## Al4As3N (Pm-3m)
vdW-DF-cx results
remark: doubtful
density of states within about 0.4 eV of the Fermi level: 0.298 states/eV per atom

## Zr$_{5}$Al$_{2}$C$_{3}$ (C2/m, No. 12), neutral carbon-site vacancy (site 2 of 2), 30-site supercell
DFT-PBE results
density of states within about 0.4 eV of the Fermi level: 0.427 states/eV per atom